{"compound": "GeSi₂N₄", "space_group": "P2₁/m", "method": "r2SCAN", "magnetic moment per atom [μ_B/atom]": 0.00}
{"compound": "TiTa3WB5O20", "space_group": "Imm2", "method": "HSE06", "ΔHf [eV/atom]": -2.67}
{"compound": "HoCoFeCl₇", "space_group": "P6₃mc", "method": "r²SCAN+U+rVV10", "V/N [Å3/atom]": 27.6}
{"compound": "Ba2HfO4", "space_group": "I4/mmm", "method": "HSE06", "computed Eg (direct) [eV]": 5.05, "computed band gap with SOC [eV]": 4.85}
{"compound": "CrAuAl2", "space_group": "Pmn21", "system": "no spin", "method": "r2SCAN", "density [g/cm^3]": 8.73, "energy of cohesion [eV/atom]": 3.52, "total density of states (TDOS) at EF [per eV per atom]": 0.997}
{"compound": "Sr₃MgAs₆O₁₈I₂", "space_group": "R3", "method": "HSE06", "computed energy band gap [eV]": 3.65}
{"compound": "CrTc₂O₂F₇ (011) surface", "space_group": "C2/c", "method": "r²SCAN+U", "γ_surf [J m⁻²]": 1.03}
{"compound": "Rb3SeS2", "space_group": "P321", "method": "r²SCAN+rVV10", "bulk elastic modulus [GPa]": 19}
{"compound": "Ir₃BSb", "space_group": "I4/mmm", "method": "r²SCAN+rVV10", "ΔHf [eV/atom]": 0.12}
{"compound": "VMoC", "space_group": "R3̄m", "method": "r2SCAN", "ΔHf [eV/atom]": -0.24}
{"compound": "LaMg₃InAs₄", "space_group": "Pnma", "method": "r²SCAN+rVV10", "ΔHf [eV/atom]": -0.86}
{"compound": "Rb₃AsTeS₃", "space_group": "Pnma", "method": "r2SCAN", "density [g/cm^3]": 3.23, "formation energy with respect to competing phases [meV atom⁻¹]": 58, "energy of cohesion [eV/atom]": 2.97}
{"compound": "CaGe₂Bi₂", "space_group": "P6₃/mmc", "method": "r2SCAN", "ΔHf [eV/atom]": -0.21}
{"compound": "Sr₂AgHgSnSb", "space_group": "P3m1", "method": "r²SCAN+rVV10", "ΔHf [eV/atom]": -0.76}
{"compound": "Lu₂IrO₅", "space_group": "C2/m", "method": "r2SCAN", "remark": "the magnetic order is undecided", "magnetic moment per atom [μ_B/atom]": 0.12}
{"compound": "Au₂Sc₂SnS₄", "space_group": "Cm", "method": "r²SCAN+rVV10", "density [g/cm^3]": 6.50, "formation energy with respect to competing phases [meV atom⁻¹]": 51, "energy of cohesion [eV/atom]": 4.83, "total density of states (TDOS) at EF [per eV per atom]": 0.09}
{"compound": "MgMoF₈", "space_group": "P1̄", "method": "r²SCAN+rVV10", "density [g/cm^3]": 3.65, "energy of cohesion [eV/atom]": 4.52}
{"compound": "BaCrVOS2", "space_group": "Imma", "method": "r2SCAN", "maximum local moment m_max [μB]": 2.84, "Js [T]": 0.00, "spin polarization ratio at the Fermi energy (absolute value) [%]": 0.00, "energy change from FM to the most stable non-FM ordering [meV per magnetic atom]": -287.5}
{"compound": "RhTaO₄", "space_group": "I4₁md", "method": "r2SCAN", "ΔHf [eV/atom]": -2.18}
{"compound": "Sb₂Po₂Se", "space_group": "Pnma", "method": "r²SCAN+D4", "computed energy band gap [eV]": 0.30}
{"compound": "PrH₃", "space_group": "Pmmn", "method": "r2SCAN", "shear modulus [GPa]": 50, "modulus of elasticity in tension [GPa]": 123}
{"compound": "HgSn8", "space_group": "R-3m", "method": "r²SCAN+rVV10", "density [g/cm^3]": 5.85, "formation energy with respect to competing phases [meV atom⁻¹]": 57, "energy of cohesion [eV/atom]": 3.11, "total density of states (TDOS) at EF [per eV per atom]": 0.02}
{"compound": "VO(AsO4)", "space_group": "P4/n", "method": "r²SCAN+rVV10", "ΔHf [eV/atom]": -1.91}
{"compound": "CoSi (100) surface", "space_group": "P2₁/c", "system": "nonmagnetic calculation", "method": "r2SCAN", "γ_surf [J m⁻²]": 1.96}